ωB97M-V//ωB97X-D3(BJ) predicts that the gas-phase dissociative ionization e⁻ + Ta(OEt)2 → Ta(OEt)⁺ + OEt + 2 e⁻ (remark: not checked against measurements; a ground state's spin is unsure; a structure keeps a stray imaginary mode) has a thermochemical threshold energy at 0 K of 11.95 eV. r²SCAN+rVV10 gives the band of the skeletal bend at Mo bonded to Cl and three O (mixed with the skeletal bend at Ge bonded to three Ge and O; the lower in wavenumber of 2 such; one mode per cell) at the reacting site after the step O-H* + MoO2Cl2 → O-MoO2Cl* + HCl on dimerized Ge(100)-(2×1) slab with one Ge–OH and one Ge–H bond per dimer (all Ge–OH on the same side of the row) (1.3 nm² cell) (remark: not checked against measurements; this method's intensities are noisy on Si and Ge, and weak ones by twofold or more; the product may have lower forms) an infrared intensity (per cell, field normal to the surface) of 0.0 km/mol. r²SCAN predicts that a Zn atom (bonded to 4 O; 3.87 Å from the defect) at an O vacancy holding one H (charge -1; as H on metal; the missing O was bonded to 2 In and 1 Ga; nearest metals In at 1.9 Å, Ga at 1.9 Å, In at 2.1 Å, Zn at 3.9 Å and Zn at 3.9 Å) in reduced-density amorphous InGaZnO₄ (ρ = 5.53 g cm⁻³) (remark: such values missed their lab check; a learned potential made the glass; metals trap two of the electrons, and in HSE06 such forms are almost never as stable as charge +1) has a quadrupole coupling C_Q of ⁶⁷Zn of 24.1 MHz and a field-gradient asymmetry η of 0.20. harmonic transition-state theory on RPBE//rev-vdW-DF2 predicts that the elementary step Ir(CH₂CHCH₂)(CO)₃* → Ir(CH₂CHCH₂)(CO)₂* + CO* on IrAl(110) with mixed Al/Ir termination has a log10 of the forward rate constant in s⁻¹ (200 °C) of 8.0, a log10 of the forward rate constant in s⁻¹ (300 °C) of 8.9, a log10 of the forward rate constant in s⁻¹ (400 °C) of 9.4, a log10 of the backward rate constant in s⁻¹ (300 °C, per site at unit coverages) of -2.3 and a log10 of the reaction probability per collision from the gas (300 °C) of 0.0. HSE06 + Boltzmann transport with a constant mean free path gives Sc2Au2Sn (P4/mbm) (r2SCAN structure) (remark: the same calculation in r2SCAN missed its lab check; so anisotropic that a polycrystal's value can lie far from the mean) an ordinary weak-field Hall coefficient at 295 K (negative if electron-like) (field along a) of -1.84 ×10⁻¹⁰ m³/C, an ordinary weak-field Hall coefficient at 295 K (negative if electron-like) (field along c) of 10.5 ×10⁻¹⁰ m³/C and an ordinary weak-field Hall coefficient at 295 K (negative if electron-like) (averaged over directions) of 2.29 ×10⁻¹⁰ m³/C. HISS gives defect complex of an oxygen vacancy and an added nitrogen atom near the a-SiO₂/a-InGaZnO₄ heterointerface (model 2) (6.6 Å into the amorphous InGaZnO4 from interface 1) (remark: one site in one model; a nearby site is lower; a lower state of another sort isn't counted; a lower structure may be missing; includes a wider rearrangement of the stack; an unsure charge correction; not checked against measurements) a passivation reaction energy (negative if exothermic) exchanging atoms with N2 molecules (Fermi level at mid-gap of amorphous InGaZnO4) of -0.55 eV and a passivation reaction energy (negative if exothermic) from NH3, releasing 3/2 H2 (Fermi level at mid-gap of amorphous InGaZnO4) of 0.67 eV. optB88-vdW//rev-vdW-DF2 gives WOCl₄(ads) on Si-terminated WSi₂(112), tetragonal phase (remark: the same calculation in rev-vdW-DF2 missed its lab check on binding energies; some starts fell apart, so it may be short-lived) a harmonic free energy of adsorption at 10 Pa (200 °C) of -1.04 eV, a harmonic free energy of adsorption at 10 Pa (300 °C) of -0.77 eV and a harmonic free energy of adsorption at 10 Pa (400 °C) of -0.50 eV. PBE0-D3(BJ) predicts that gaseous B(vinyl)Cl2 has a B-C distance (centre to ligand) of 1.536 Å, a B-Cl distance (centre to ligand) of 1.750 Å, an intrinsic atomic orbital charge on the central B of 0.20 e and a Bader charge on the central B of 2.04 e. PBE0-D3(BJ)/SMD//B3LYP-D4 predicts that Si-Cl bond cleavage in SiH(SiH₃)₂-Cl (cluster model of halogen-etched Si) by aqueous OH⁻ (3 further explicit waters, etchant at 1 mol/L, direct path with no adduct) (remark: this method missed its lab check; the change with temperature is unreliable; rough, as its top isn't a saddle) has a log10 of the Eyring rate per bond in s⁻¹ (80 °C, 1 mol/L of etchant) of 5.5. r²SCAN+rVV10 predicts that the reaction O-H* + Mo(C6H6)2 → O-Mo(C6H6)(C6H6·H)* at a full inhibitor layer of (dimethylamino)trimethylsilane (bound by SiMe3(NMe2) + H* → SiC3H9* + C2H7N; 2.8 per nm²) on amorphous SiO2 with 4.1 OH per nm² (1.45 nm² cell) (remark: not checked against measurements; a spectator ligand has slipped on or left its metal; a structure isn't fully relaxed; one patch of a glass that a learned potential made; the slab has a lower form) has a transition-state energy (relative to the separated reactants) of 2.79 eV, a shift of the transition-state energy by the inhibitor (inhibited less uninhibited surface, each at its best site) of 2.79 eV and a reaction energy (from the separated reactants to the adsorbed products) of 1.62 eV. PBEsol + Landauer transport predicts that S at the Σ7 (111) twist grain boundary in fcc Cu (substituting for Cu, 0.86 solute atoms per nm²) (remark: the same calculation in r2SCAN missed its lab check on pure metals' clean boundaries; the solute changed the boundary's structure; may not be converged) has a specific resistance added to the clean boundary's of 0.063 fΩ m², a specific resistance of 0.169 fΩ m², a mean electron reflection probability of 15.8 % and a Landauer conductance per area of 0.9388 ×10¹⁵ S/m². ωB97X-D3(BJ) predicts that the product complex (PC) for WOF₄ + HI → WOF₃I + HF (protolysis, gas phase) (singlet) has a W-F distance (bond that the reaction breaks) of 2.50 Å, a W-F Mayer bond order (bond that the reaction breaks) of 0.18, a H-I distance (bond that the reaction breaks) of 2.71 Å, a H-I Mayer bond order (bond that the reaction breaks) of 0.05, a W-I distance (bond that the reaction forms) of 2.67 Å and a W-I Mayer bond order (bond that the reaction forms) of 0.99. r²SCAN+rVV10 on rescaled rev-vdW-DF2 geometries gives subsurface interstitial O under the ferromagnetic Co(0001) surface (2.1 O atoms/nm², most stable site up to 2.15 Å deep) (remark: the same calculation in rev-vdW-DF2 missed its lab check on pure metals) an absorption energy (O taken from gaseous H2O minus H2, negative if exothermic) of 2.20 eV and an energy relative to O on the surface of 2.58 eV. rev-vdW-DF2 predicts that SiH₂I₂* -> SiHI₂* + H* on δ-Ni₂Si(100) with Ni termination, in the b < a < c setting (remark: not checked against measurements; an adsorbate has partly split) has a reaction energy (each species adsorbed separately) of -0.28 eV. GGA-PBEsol gives layered hexagonal (held flat) GaN with Zr on 6.25% of the cation sites and compensating vacancies on 2.08% of the cation sites (stress-free, one quasi-random Ga44Zr3N48 cell) (remark: not checked against measurements) a lattice constant a of 3.329 Å and a lattice constant c of 4.749 Å. ωB97M-V//ωB97X-D3(BJ) gives the gas-phase dissociative electron attachment e⁻ + In(vinyl)3 → In(vinyl)2⁻ + C2H3 (remark: not checked against measurements) a thermochemical threshold energy at 0 K of 1.54 eV.